Compound  Symmetry  Case  Method  Formation enthalpy [eV]
RbLiCdS2  I-4m2, #119  V_Li^{0}, 25-atom cell, chemical potentials of the pure elements  MACE-MPA-0 (machine-learned potential)  2.01
TaWMo2S8  Pm, #6  V_Mo^{0} (site 1 of 2), 24-atom cell, chemical potentials of the pure elements  r2SCAN+rVV10  6.57